Formula & Symmetry & Case & Functional & Remark & Result \\
\hline
WSi$_{2}$C$_{3}$ & Imm2 & - & LDA & - & density of states within about 0.2 eV of the Fermi level 0.481 states/eV per atom \\
Zr$_{5}$CN$_{4}$ & R-3m & - & GGA-PBEsol & - & density of states within about 0.2 eV of the Fermi level 0.326 states/eV per atom \\
Ni3Sn & Fm-3m & - & PW91 & - & density of states within about 0.2 eV of the Fermi level 0.736 states/eV per atom; mean Fermi velocity 4.503 10⁵ m/s \\
Fe$_{3}$Co$_{3}$Mn$_{2}$ & Pmmm & with the lattice vectors of Fe$_{3}$Co$_{3}$Pt$_{2}$ & GGA-PBEsol & - & density of states within about 0.2 eV of the Fermi level 1.603 states/eV per atom; spin polarisation near the Fermi level -10.87 %; largest spin moment on one atom 2.723 μB \\
CuGaSe2 & P3m1 & - & GGA-PBEsol & - & density of states within about 0.2 eV of the Fermi level 0.177 states/eV per atom; mean Fermi velocity 2.615 10⁵ m/s \\
HfPtS$_{2}$Te$_{2}$ & - & atomically thin sheet, +2% in-plane uniaxial strain perpendicular to the shortest lattice vector & optB86b-vdW & - & density of states within about 0.2 eV of the Fermi level 0.246 states/eV per atom; energy relative to the unstrained cell 1.361 meV/atom; uniaxial stress, positive in tension 0.687 N/m \\
Mo$_{6}$CoCu & Pm-3 & - & GGA-PBEsol & - & density of states within about 0.2 eV of the Fermi level 1.229 states/eV per atom \\
MnFe & P4/mmm & biaxially strained by -1.5% in the (100) plane & r²SCAN & doubtful & density of states within about 0.2 eV of the Fermi level 1.356 states/eV per atom; mean Fermi velocity 3.391 10⁵ m/s \\
Nb$_{2}$CN & P4/nmm & +4.5% strain applied along the [001] axis & AM05 & - & density of states within about 0.2 eV of the Fermi level 0.474 states/eV per atom \\
Mg$_{2}$Bi & Fm-3m & - & GGA-PBE & - & density of states within about 0.2 eV of the Fermi level 0.712 states/eV per atom; mean Fermi velocity 6.840 10⁵ m/s; Drude plasma energy (mean over directions) 5.671 eV; resistivity times mean free path, ρλ (mean over directions) 11.11 10⁻¹⁶ Ω m² \\
WC & R3m & biaxially strained by -3.6% in the (0001) plane & r²SCAN & - & density of states within about 0.2 eV of the Fermi level 0.345 states/eV per atom; mean Fermi velocity 4.765 10⁵ m/s \\
RhCuAl$_{4}$ & P4/mmm & - & GGA-PBEsol & doubtful: the k-mesh, or the interpolation on it, may be too coarse & density of states within about 0.2 eV of the Fermi level 0.467 states/eV per atom \\
Cd$_{3}$Ti & Fm-3m & external pressure of 8 GPa & GGA-PBE & doubtful & density of states within about 0.2 eV of the Fermi level 0.703 states/eV per atom \\
VGeO$_{4}$ & Cmmm & - & GGA-PBE & - & density of states within about 0.2 eV of the Fermi level 0.479 states/eV per atom; spin polarisation near the Fermi level 94.18 %; largest spin moment on one atom 0.789 μB \\
AuPb$_{4}$ & Ccce & shear strain of +1.8% between the [100] and [001] directions & GGA-PBEsol & - & density of states within about 0.2 eV of the Fermi level 0.500 states/eV per atom; shear stress 0.251 GPa \\
ScAuGe & P63mc & +3% biaxial strain in the (11-20) plane & LDA (VWN) & doubtful: the average over energy may be far from the value at the Fermi level itself, and can even change the other way & density of states within about 0.2 eV of the Fermi level 0.386 states/eV per atom \\
ZrRuSi & P-62m & biaxially strained by -3% in the (0001) plane & GGA-PBEsol & - & density of states within about 0.2 eV of the Fermi level 0.474 states/eV per atom \\
HfMoS$_{3}$Te & P3m1 & - & rev-vdW-DF2 & - & density of states within about 0.2 eV of the Fermi level 0.268 states/eV per atom \\
PtMoS$_{4}$ & P-3m1 & with the lattice vectors of PtMoSe$_{4}$ & rev-vdW-DF2 & doubtful & density of states within about 0.2 eV of the Fermi level 0.300 states/eV per atom \\
Ag$_{2}$Ga$_{2}$SSe$_{3}$ & P3m1 & - & optB88-vdW & - & density of states within about 0.2 eV of the Fermi level 0.671 states/eV per atom \\
Pd3Ag3Sn2 & Pmm2 & - & r²SCAN & - & density of states within about 0.2 eV of the Fermi level 0.353 states/eV per atom \\
TiNiAl$_{4}$ & Amm2 & - & GGA-PBE & - & density of states within about 0.2 eV of the Fermi level 0.540 states/eV per atom \\
BC8 Ge & - & - & WC & - & density of states within about 0.2 eV of the Fermi level 0.200 states/eV per atom \\
AuSn8Sb & C222 & - & GGA-PBEsol & - & density of states within about 0.2 eV of the Fermi level 0.486 states/eV per atom \\
WZrGe2 & P4/mmm & at 5 GPa & GGA-PBEsol & - & density of states within about 0.2 eV of the Fermi level 0.657 states/eV per atom; mean Fermi velocity 4.273 10⁵ m/s \\
VWO4 & I-4m2 & - & LDA & - & density of states within about 0.2 eV of the Fermi level 0.355 states/eV per atom \\
Sr$_{2}$HfMnO$_{6}$ & P4/mmm & - & GGA-PBE & not the ground state; doubtful & density of states within about 0.2 eV of the Fermi level 0.146 states/eV per atom; spin polarisation near the Fermi level 80.67 % \\
HfTiNb2C2N2 & P3m1 & - & AM05 & - & density of states within about 0.2 eV of the Fermi level 0.229 states/eV per atom \\
InGaSe3 & R3c & - & GGA-PBE & doubtful & density of states within about 0.2 eV of the Fermi level 0.032 states/eV per atom \\
Cu$_{2}$NF & P-4m2 & uniaxial ε_[110] = +3.6%, ε$_{⊥}$ = 0 & GGA-PBE & - & density of states within about 0.2 eV of the Fermi level 0.352 states/eV per atom; mean Fermi velocity 3.335 10⁵ m/s; energy relative to the unstrained cell 4.773 meV/atom; uniaxial stress, positive in tension 3.695 GPa \\
W3Ni2Al4 & C222 & - & GGA-PBE & - & density of states within about 0.2 eV of the Fermi level 0.719 states/eV per atom \\
Pd3Au3In2 & R-3m & - & GGA-PBE & - & density of states within about 0.2 eV of the Fermi level 0.370 states/eV per atom \\